Computed values

Crystal & Symmetry & System & Theory & Remark & Result \\
\hline
ScSi & Cmcm & stoichiometric crystal & PBEsol + transition-state theory with r2SCAN vibrations & the same calculation in r2SCAN missed its lab check on diffusion in compounds; a lower path may exist & activation energy for net-transport (non-tracer) diffusion of Sc along the c axis at 300 °C 4.51 eV; log10 of the mass-transport (non-tracer) diffusion coefficient of Sc along the c axis in cm²/s at 100 °C -61.3; log10 of the mass-transport (non-tracer) diffusion coefficient of Sc along the c axis in cm²/s at 300 °C -40.0; log10 of the mass-transport (non-tracer) diffusion coefficient of Sc along the c axis in cm²/s at 400 °C -34.1 \\
cubic ScAl & Pm-3m & no deviation from stoichiometry & RPBE + transition-state theory with r2SCAN vibrations & the same calculation in r2SCAN missed its lab check on diffusion in compounds; a lower path may exist & E_a of the net-transport (non-tracer) diffusivity of Sc at 300 °C 1.95 eV; base-10 logarithm of the net-transport diffusion coefficient of scandium, as distinct from its tracer value, in cm²/s at 100 °C -27.4; base-10 logarithm of the net-transport diffusion coefficient of scandium, as distinct from its tracer value, in cm²/s at 300 °C -18.1; base-10 logarithm of the net-transport diffusion coefficient of scandium, as distinct from its tracer value, in cm²/s at 400 °C -15.6 \\